First-principles data

When a V_N–2H complex near the interface of SiO2 on the polar GaN faces (1.3 Å into the GaN from interface 1, the Ga face, (0001), of GaN against SiO2) is calculated with HISS (remark: one site in one model; the defect moves or rebonds away from this site; includes a wider rearrangement of the stack; not checked against measurements), the total energy gain from adding 2 free H atoms, charge state 0 throughout is 4.30 eV, the total energy gain from adding 2 free H atoms, charge state -1 throughout is 5.04 eV and the Eb(2 H), free-atom reference, positive if bound, EF at EC(GaN) is 5.04 eV. We ran DFT-HSE06 on an O vacancy with added 2 H near the interface of HfO2 on GaN(0001) (0.8 Å into the amorphous HfO2 from interface 1, the Ga face, (0001), of GaN against HfO2) (remark: one site in one model; includes a wider rearrangement of the stack; the passivant doesn't stay bonded at the defect; not checked against measurements) and found that its total energy gain from adding 2 free H atoms, charge state +1 throughout is 3.39 eV. We ran DFT-HSE06 on an O vacancy with added 2 H near the interface of HfO2 on Si(001) (2.7 Å into the amorphous HfO2 from interface 1, the upper (001) face of Si against HfO2) (remark: one site in one model; a nearby site is lower; a lower state of another sort isn't counted; a lower structure may be missing; the passivant doesn't stay bonded at the defect; not checked against measurements) and found that its binding energy of 2 H atoms with respect to free atoms, positive for bound, Fermi level at the Si valence-band edge is 4.96 eV. We ran DFT-r2SCAN on an O vacancy with 2 added H near the a-SiO2/a-InGaZnO4 interface (model 2) (1.2 Å into the amorphous InGaZnO4 from interface 1) (remark: one site in one model; the defect moves or rebonds away from this site; an unsure charge correction; a lower structure may be missing; the passivant doesn't stay bonded at the defect; includes a wider rearrangement of the stack; not checked against measurements) and found that its total energy gain from adding 2 free H atoms, charge state +2 throughout is 2.66 eV.